At the GGA-PBEsol level, ordered Cd0.25Zn0.75Se0.75Te0.25 (#25) (-1.2% [010] uniaxial strain) shows a calculated energy gap of 0.70 eV. According to HSE06 hybrid DFT, Ca6SeTe3S2 (#5) has an average bond length from Te to its 6 closest atoms of 3.123 Å and an average bond length from S to its 6 closest atoms of 2.956 Å. At the GLLB-SC level, TiPtSi (#216) shows a calculated energy gap of 1.48 eV. At the PET-MAD-S 1.6 (machine-learned potential) level, In2Al5As4Sb3 (#160) shows a volume of 27.1 Å3/atom.